Computed values

hexagonal Sc<sub>3</sub>InN<sub>4</sub> in P-6m2, +2.25% shear strain between [11-20] and [0001] by DFT-PBE => calculated E<sub>gap</sub> 1.17 eV
WP2 in C2/m, +1% uniaxial strain along [001] by DFT-PBEsol => density of states N(E) averaged over approximately E<sub>F</sub> ± 0.2 eV 0.258 states/eV per atom, strain energy 1.353 meV per atom, axial stress under uniaxial loading (tensile positive) 3.042 GPa
orthorhombic GeSi<sub>2</sub> in Imma by DFT-PBEsol (remark: doubtful) => average electron effective mass 0.34 m0
ScBiFe2O6 in R3, spins ferromagnetic by vdW-DF-cx => E<sub>form</sub> -1.95 eV atom⁻¹
rhombohedral Zr<sub>2</sub>NO in R-3m, at 7.5 GPa by MACE-MPA-0 (machine-learned potential) => mean atomic volume 12.3 Å3/atom
hexagonal Cu<sub>2</sub>BeSiC<sub>2</sub> in P-6m2 by rev-vdW-DF2 => mean atomic volume 10.6 Å3/atom
monoclinic Y<sub>3</sub>Sc<sub>4</sub>N<sub>7</sub> in C2/m by r2SCAN+D3(BJ) => E<sub>form</sub> -2.12 eV atom⁻¹
tetragonal AlFe<sub>2</sub>Mn in I4/mmm by DFT-HSE06 => calculated E<sub>gap</sub> 0.25 eV